Simulation summary

Within r2SCAN, wurtzite GaN with Zn on 16.7% of the cation sites and Zr on 16.7% of the cation sites ((0001) film at -2% biaxial strain, one quasi-random Ga32Zn8Zr8N48 cell, uniform polarization reversal through the layered hexagonal structure) (remark: not checked against measurements) is found to have a switching barrier of 449.3 meV per formula unit, an energy of the reversed state relative to the start, with the dopants left in place of -3.8 meV per formula unit and a spontaneous polarization (half the charge switched along c) of 130.6 μC/cm².
Within PBEsol on r2SCAN geometries, the point defect Sn_N in tetragonal Ti2CN in I41/amd, no. 141 (an ordered alloy) (remark: not checked against measurements) is found to have a solution energy (against bulk Sn and N2) of 9.97 eV.
Within harmonic transition-state theory on r2SCAN+rVV10//rev-vdW-DF2, the reaction Rh(EtCp)(cod)* → Rh(cyclo[CH2CH2CHCHCH2CHCHCH])(EtCp)* + H* on Rh(211) precovered with 11.2 H per nm² (1.78 nm² cell, cod: 1,5-cyclooctadiene) (remark: the same calculation in rev-vdW-DF2 missed its lab check on clean surfaces' barriers; an adsorbate's ring lies on the surface, and has nearly left its metal; the barrier may be too high, as the path starts above the reactants' lowest state; the slab's lower magnetic state isn't used; may be too fast, as any rise to the separated fragments isn't counted) is found to have a log10 of the forward rate constant in s⁻¹ (200 °C) of 4.5, a log10 of the forward rate constant in s⁻¹ (300 °C) of 5.9 and a log10 of the forward rate constant in s⁻¹ (400 °C) of 7.0.
Within r2SCAN-D4//ωB97X-D3(BJ), the gas-phase dissociation W(CO)4(PMe3) → W(CO)4 + PMe3 (remark: not checked against measurements) is found to have a bond dissociation energy at 0 K of 2.23 eV.
Within r2SCAN, the point defect Zr_i in 3C-carborundum in F-43m, no. 216 (in the lowest form on its migration path) (remark: a rival form or path lies close; not checked against measurements) is found to have a lowest principal value of the elastic dipole (positive if it expands the crystal) (charge +2, Fermi level at the valence band top) of 21.7 eV, a middle principal value of the elastic dipole (positive if it expands the crystal) (charge +2, Fermi level at the valence band top) of 26.8 eV and a highest principal value of the elastic dipole (positive if it expands the crystal) (charge +2, Fermi level at the valence band top) of 33.8 eV.
Within r2SCAN ΔSCF on HSE06 geometries, an O atom (bonded to 1 Al at 1.74 Å and 1 Zr at 1.89 Å with an angle of 127°; bonded to the added Al; 0.5 Å into the orthorhombic Hf0.5Zr0.5O2 from the interface) at an O vacancy with 2 Al in place of Hf and Zr beside it (charge 0; 1.1 Å into the orthorhombic Hf0.5Zr0.5O2 from the interface) in a stack of orthorhombic Hf0.5Zr0.5O2(100)/amorphous SiO2 stack (remark: atoms' shifts narrowly missed their lab check; one small model of the interface; the alloy is an ordered stand-in) is found to have a core-level O 1s binding-energy shift (relative to the mean line inside the orthorhombic Hf0.5Zr0.5O2 without the defect) of -0.78 eV.
A Zn atom (bonded to 4 O; 2.49 Å from the defect) at interstitial H (charge -1; as a hydroxyl; nearest metals Zn at 2.5 Å, Zn at 2.5 Å, Zn at 2.6 Å, Zn at 2.7 Å and In at 2.9 Å) in In-Zn-O in the amorphous phase (In:Zn at. ratio 1:5) was studied in r2SCAN (remark: not checked against measurements; a learned potential made the glass; it may ionize in a larger cell; metals trap two of the electrons, and in HSE06 such forms are almost never as stable as charge +1; includes a lasting rearrangement of the glass; without the cell's charged background, about 0.2 eV higher per unit of positive charge; with the core hole its sign may differ), where its initial-state Zn 1s binding-energy shift (relative to its element's mean in the defect-free film) equals 0.14 eV and its initial-state Zn 1s binding-energy shift (relative to the same atom without the defect) equals 0.04 eV.
Within HSE06, F_i–Ca_Ga in hexagonal gallium mononitride (in its lowest form at each charge) (remark: not checked against measurements) is found to have a transition level above valence band (-1/-2) of 1.34 eV, a pressure coefficient of the transition level's height above the valence band (-1/-2) of 8 meV/GPa and a pressure coefficient of the transition level's depth below the conduction band (-1/-2) of 30 meV/GPa.